First-principles data

Task: estimate the DFT-HSE06 result for K2YO6I (Fm-3m) (+3% biaxial strain in the (001) plane, other dimensions held).
Answer: calculated E<sub>gap</sub> 3.93 eV

Task: estimate the optB88-vdW result for AlAsGeSe (P3m1) (remark: without LO-TO splitting).
Answer: highest-frequency Γ mode without LO–TO splitting 398 cm^-1